Simulation summary

formula & space group & case & method & result & expt. \\
\hline
Li$_2$CaCeF$_8$ & I$\bar{4}$ & - & the Bethe-Salpeter equation (on r²SCAN's bands) & S$_1$ exciton binding energy (BSE) 2.760 eV; singlet–triplet exchange splitting of the lowest exciton 84.6 meV; oscillator strength of the first bright exciton along its strongest polarization direction 0.2 per nm³; total oscillator strength of the lowest bright exciton 0.13 per nm³; energy of the first non-dark singlet exciton relative to the lowest singlet 64 meV; energy of the first bright exciton relative to the lowest singlet exciton 227 meV & - \\
Sr$_2$Si$_5$N$_8$ & Pmn2$_1$ & - & the Bethe-Salpeter equation (on r²SCAN's bands) & S$_1$ exciton binding energy (BSE) 0.523 eV; singlet–triplet exchange splitting of the lowest exciton 68.2 meV; oscillator strength of the first bright exciton along its strongest polarization direction 0.6 per nm³; total oscillator strength of the lowest bright exciton 0.19 per nm³; energy of the first non-dark singlet exciton relative to the lowest singlet 0.000 meV; energy of the first bright exciton relative to the lowest singlet exciton 478 meV & - \\
alpha-quartz silica & - & gap: HSE06 & the Bethe-Salpeter equation (on r²SCAN's bands) & S$_1$ exciton binding energy (BSE) 1.256 eV; energy of the first bright exciton relative to the lowest singlet exciton 1071 meV; energy of the first non-dark singlet exciton relative to the lowest singlet 0.000 meV; singlet–triplet exchange splitting of the lowest exciton 272.9 meV & exciton binding energy = 0.6 eV (α-quartz, single crystal, approximate, absorption edge minus first exciton peak) \\
Li4Sr3Si2N6 & C2/m & gap: HSE06 & the Bethe-Salpeter equation (on r²SCAN's bands) & S$_1$ exciton binding energy (BSE) 0.345 eV; energy of the first bright exciton relative to the lowest singlet exciton 0.000 meV; energy of the first non-dark singlet exciton relative to the lowest singlet 0.000 meV; total oscillator strength of the lowest bright exciton 0.61 per nm³; oscillator strength of the first bright exciton along its strongest polarization direction 1.8 per nm³; singlet–triplet exchange splitting of the lowest exciton 24.9 meV & - \\
Rb$_3$Y(BO$_3$)$_2$ & Pnnm & - & the Bethe-Salpeter equation (on r²SCAN's bands) & S$_1$ exciton binding energy (BSE) 0.740 eV; energy of the first non-dark singlet exciton relative to the lowest singlet 516 meV; singlet–triplet exchange splitting of the lowest exciton 38.8 meV & - \\
Ag$_3$NSeO$_3$ & R3c & - & the Bethe-Salpeter equation (on r²SCAN's bands) & S$_1$ exciton binding energy (BSE) 0.200 eV; singlet–triplet exchange splitting of the lowest exciton 50.3 meV; energy of the first non-dark singlet exciton relative to the lowest singlet 0.000 meV & - \\
Ca4NdO(BO3)3 & Cm & - & the Bethe-Salpeter equation (on r²SCAN's bands) & S$_1$ exciton binding energy (BSE) 1.090 eV; singlet–triplet exchange splitting of the lowest exciton 64.3 meV; oscillator strength of the first bright exciton along its strongest polarization direction 0.62 per nm³; total oscillator strength of the lowest bright exciton 0.21 per nm³; energy of the first non-dark singlet exciton relative to the lowest singlet 159 meV; energy of the first bright exciton relative to the lowest singlet exciton 258 meV & - \\
SrSnGeO$_5$ & C2/c & - & the Bethe-Salpeter equation (on r²SCAN's bands) & S$_1$ exciton binding energy (BSE) 0.424 eV; singlet–triplet exchange splitting of the lowest exciton 114.2 meV; energy of the first non-dark singlet exciton relative to the lowest singlet 312 meV; energy of the first bright exciton relative to the lowest singlet exciton 312 meV & - \\
Rb$_3$MgH$_5$ & I4/mcm & - & the Bethe-Salpeter equation (on r²SCAN's bands) & S$_1$ exciton binding energy (BSE) 0.694 eV; oscillator strength of the first bright exciton along its strongest polarization direction 1.3 per nm³; total oscillator strength of the lowest bright exciton 0.88 per nm³; energy of the first non-dark singlet exciton relative to the lowest singlet 18 meV; energy of the first bright exciton relative to the lowest singlet exciton 18 meV & - \\
RbAuS$_2$ & P4/mbm & - & the Bethe-Salpeter equation (on r²SCAN's bands) & S$_1$ exciton binding energy (BSE) 0.753 eV; singlet–triplet exchange splitting of the lowest exciton 213.1 meV; oscillator strength of the first bright exciton along its strongest polarization direction 8.0 per nm³; total oscillator strength of the lowest bright exciton 2.66 per nm³; energy of the first non-dark singlet exciton relative to the lowest singlet 511 meV; energy of the first bright exciton relative to the lowest singlet exciton 605 meV & - \\
Ca3Ti2O7 & Cmc21 & - & the Bethe-Salpeter equation (on r²SCAN's bands) & S$_1$ exciton binding energy (BSE) 0.531 eV; singlet–triplet exchange splitting of the lowest exciton 17.5 meV; oscillator strength of the first bright exciton along its strongest polarization direction 0.6 per nm³; total oscillator strength of the lowest bright exciton 0.21 per nm³; energy of the first non-dark singlet exciton relative to the lowest singlet 105 meV; energy of the first bright exciton relative to the lowest singlet exciton 105 meV & - \\
Sr$_3$Sc$_2$Ge$_3$O$_{12}$ garnet & - & gap: HSE06 & the Bethe-Salpeter equation (on r²SCAN's bands) & S$_1$ exciton binding energy (BSE) 0.499 eV; energy of the first bright exciton relative to the lowest singlet exciton 0.000 meV; energy of the first non-dark singlet exciton relative to the lowest singlet 0.000 meV; total oscillator strength of the lowest bright exciton 0.19 per nm³; oscillator strength of the first bright exciton along its strongest polarization direction 0.2 per nm³; singlet–triplet exchange splitting of the lowest exciton 52.3 meV & - \\
NaAlH4 & I41/a & - & the Bethe-Salpeter equation (on r²SCAN's bands) & S$_1$ exciton binding energy (BSE) 0.865 eV; singlet–triplet exchange splitting of the lowest exciton 410.0 meV; oscillator strength of the first bright exciton along its strongest polarization direction 6.5 per nm³; total oscillator strength of the lowest bright exciton 2.15 per nm³; energy of the first non-dark singlet exciton relative to the lowest singlet 84 meV; energy of the first bright exciton relative to the lowest singlet exciton 84 meV & - \\
magnesium chromate (MgCrO$_4$) & Cmcm & - & the Bethe-Salpeter equation (on r²SCAN's bands) & S$_1$ exciton binding energy (BSE) 1.994 eV; singlet–triplet exchange splitting of the lowest exciton 515.7 meV; energy of the first non-dark singlet exciton relative to the lowest singlet 0.000 meV; energy of the first bright exciton relative to the lowest singlet exciton 67 meV & - \\
orthorhombic aluminum molybdate & - & - & the Bethe-Salpeter equation (on r²SCAN's bands) & S$_1$ exciton binding energy (BSE) 2.403 eV; energy of the first non-dark singlet exciton relative to the lowest singlet 304 meV & - \\
orthorhombic praseodymium gallate & - & - & the Bethe-Salpeter equation (on r²SCAN's bands) & S$_1$ exciton binding energy (BSE) 0.248 eV; singlet–triplet exchange splitting of the lowest exciton 26.0 meV; oscillator strength of the first bright exciton along its strongest polarization direction 2.0 per nm³; total oscillator strength of the lowest bright exciton 0.652 per nm³; energy of the first non-dark singlet exciton relative to the lowest singlet 41 meV; energy of the first bright exciton relative to the lowest singlet exciton 41 meV & - \\
Na$_2$SnS$_2$ & Pnma & - & the Bethe-Salpeter equation (on r²SCAN's bands) & S$_1$ exciton binding energy (BSE) 0.190 eV; singlet–triplet exchange splitting of the lowest exciton 61.5 meV; energy of the first non-dark singlet exciton relative to the lowest singlet 51 meV; energy of the first bright exciton relative to the lowest singlet exciton 51 meV & - \\
Ag$_3$Nb$_7$O$_{19}$ & P6$_3$/m & - & the Bethe-Salpeter equation (on r²SCAN's bands) & S$_1$ exciton binding energy (BSE) 0.225 eV; singlet–triplet exchange splitting of the lowest exciton 9.9 meV; energy of the first non-dark singlet exciton relative to the lowest singlet 0.000 meV; energy of the first bright exciton relative to the lowest singlet exciton 181 meV & - \\
ordered Ge$_{0.5}$Si$_{0.5}$S$_2$ & I$\bar{4}$ & gap: HSE06 & the Bethe-Salpeter equation (on r²SCAN's bands) & S$_1$ exciton binding energy (BSE) 0.487 eV; energy of the first bright exciton relative to the lowest singlet exciton 0.000 meV; energy of the first non-dark singlet exciton relative to the lowest singlet 0.000 meV; total oscillator strength of the lowest bright exciton 0.39 per nm³; oscillator strength of the first bright exciton along its strongest polarization direction 0.6 per nm³; singlet–triplet exchange splitting of the lowest exciton 224.1 meV & - \\
GeSb$_2$O$_5$ & Pnma & - & the Bethe-Salpeter equation (on r²SCAN's bands) & S$_1$ exciton binding energy (BSE) 0.258 eV; singlet–triplet exchange splitting of the lowest exciton 82.0 meV; energy of the first non-dark singlet exciton relative to the lowest singlet 186 meV & - \\
titanyl sulfate (TiO(SO$_4$)) & C2/c & - & the Bethe-Salpeter equation (on r²SCAN's bands) & S$_1$ exciton binding energy (BSE) 1.217 eV; singlet–triplet exchange splitting of the lowest exciton 77.1 meV; oscillator strength of the first bright exciton along its strongest polarization direction 3.9 per nm³; total oscillator strength of the lowest bright exciton 1.30 per nm³; energy of the first non-dark singlet exciton relative to the lowest singlet 0.000 meV; energy of the first bright exciton relative to the lowest singlet exciton 0.000 meV & - \\
Sr2ZnGe2O7 & P-421m & - & the Bethe-Salpeter equation (on r²SCAN's bands) & S$_1$ exciton binding energy (BSE) 0.614 eV; singlet–triplet exchange splitting of the lowest exciton 136.1 meV; oscillator strength of the first bright exciton along its strongest polarization direction 2.7 per nm³; total oscillator strength of the lowest bright exciton 1.774 per nm³; energy of the first non-dark singlet exciton relative to the lowest singlet 0.000 meV; energy of the first bright exciton relative to the lowest singlet exciton 0.000 meV & - \\
Cd$_4$Al$_6$O$_{13}$ & I$\bar{4}$3m & - & the Bethe-Salpeter equation (on r²SCAN's bands) & S$_1$ exciton binding energy (BSE) 0.709 eV; singlet–triplet exchange splitting of the lowest exciton 286.1 meV; oscillator strength of the first bright exciton along its strongest polarization direction 2.66 per nm³; total oscillator strength of the lowest bright exciton 2.66 per nm³; energy of the first non-dark singlet exciton relative to the lowest singlet 0.000 meV; energy of the first bright exciton relative to the lowest singlet exciton 0.000 meV & - \\
baddeleyite-type tantalum oxynitride & - & - & the Bethe-Salpeter equation (on r²SCAN's bands) & S$_1$ exciton binding energy (BSE) 0.185 eV; energy of the first bright exciton relative to the lowest singlet exciton 36 meV; energy of the first non-dark singlet exciton relative to the lowest singlet 0.000 meV; total oscillator strength of the lowest bright exciton 0.17 per nm³; oscillator strength of the first bright exciton along its strongest polarization direction 0.5 per nm³; singlet–triplet exchange splitting of the lowest exciton 23.9 meV & - \\
CaAg2O4 & I41/a & - & the Bethe-Salpeter equation (on r²SCAN's bands) & S$_1$ exciton binding energy (BSE) 0.482 eV; singlet–triplet exchange splitting of the lowest exciton 287.2 meV; oscillator strength of the first bright exciton along its strongest polarization direction 0.3 per nm³; total oscillator strength of the lowest bright exciton 0.18 per nm³; energy of the first non-dark singlet exciton relative to the lowest singlet 317 meV; energy of the first bright exciton relative to the lowest singlet exciton 317 meV & - \\
Hf$_3$SiO$_8$ & P$\bar{4}$3m & - & the Bethe-Salpeter equation (on r²SCAN's bands) & S$_1$ exciton binding energy (BSE) 0.839 eV; singlet–triplet exchange splitting of the lowest exciton 32.2 meV; oscillator strength of the first bright exciton along its strongest polarization direction 0.249 per nm³; total oscillator strength of the lowest bright exciton 0.25 per nm³; energy of the first non-dark singlet exciton relative to the lowest singlet 28 meV; energy of the first bright exciton relative to the lowest singlet exciton 28 meV & - \\
CaCe(PO4)2 & I-4m2 & - & the Bethe-Salpeter equation (on r²SCAN's bands) & S$_1$ exciton binding energy (BSE) 1.147 eV; singlet–triplet exchange splitting of the lowest exciton 162.0 meV; oscillator strength of the first bright exciton along its strongest polarization direction 0.5 per nm³; total oscillator strength of the lowest bright exciton 0.17 per nm³; energy of the first non-dark singlet exciton relative to the lowest singlet 0.000 meV; energy of the first bright exciton relative to the lowest singlet exciton 0.000 meV & - \\
barium zirconium borate (BaZr(BO$_3$)$_2$) & R$\bar{3}$c & - & the Bethe-Salpeter equation (on r²SCAN's bands) & S$_1$ exciton binding energy (BSE) 1.153 eV; energy of the first bright exciton relative to the lowest singlet exciton 378 meV; energy of the first non-dark singlet exciton relative to the lowest singlet 378 meV; total oscillator strength of the lowest bright exciton 0.23 per nm³; oscillator strength of the first bright exciton along its strongest polarization direction 0.3 per nm³; singlet–triplet exchange splitting of the lowest exciton 64.5 meV & - \\
γ-barium pentafluoroaluminate & - & - & the Bethe-Salpeter equation (on r²SCAN's bands) & S$_1$ exciton binding energy (BSE) 1.448 eV; energy of the first non-dark singlet exciton relative to the lowest singlet 0.000 meV; energy of the first bright exciton relative to the lowest singlet exciton 19 meV & - \\
CaHgO$_2$ & R$\bar{3}$m & - & the Bethe-Salpeter equation (on r²SCAN's bands) & S$_1$ exciton binding energy (BSE) 1.018 eV; energy of the first bright exciton relative to the lowest singlet exciton 549 meV; energy of the first non-dark singlet exciton relative to the lowest singlet 261 meV; total oscillator strength of the lowest bright exciton 0.24 per nm³; oscillator strength of the first bright exciton along its strongest polarization direction 0.7 per nm³; singlet–triplet exchange splitting of the lowest exciton 439.7 meV & - \\
Sr3N2 & Ia-3 & - & the Bethe-Salpeter equation (on r²SCAN's bands) & S$_1$ exciton binding energy (BSE) 0.112 eV; energy of the first non-dark singlet exciton relative to the lowest singlet 112 meV & - \\
Bi$_2$GeO$_5$ & Pnma & - & the Bethe-Salpeter equation (on r²SCAN's bands) & S$_1$ exciton binding energy (BSE) 0.311 eV; energy of the first non-dark singlet exciton relative to the lowest singlet 102 meV & - \\